## monoclinic HfO<sub>2</sub>(010) sandwiched between TiN(001) electrodes, Hf atom (bonded to 1 H at 1.95 Å, 5 O at 2.01 to 2.50 Å and 1 N at 2.52 Å; bonded to the added H; 2.6 Å into the monoclinic HfO2(010) from the electrode's outer plane) at H on O's site (1.8 Å into the monoclinic HfO2(010) from the electrode's outer plane) in a stack
LAK ΔSCF on r2SCAN geometries results
remark: atoms' shifts narrowly missed their lab check; one small model of the interface; the stack has a lower, rebuilt form; without the defect, a final state screened by an electron from the metal, up to 1 eV under the poorly screened one; a final state screened by an electron from the metal, up to 1 eV under the poorly screened one; the frozen core made Hf's shifts 21% too large in test molecules
ΔE<sub>B</sub>(Hf 4f) relative to the same atom in the defect-free system: 0.34 eV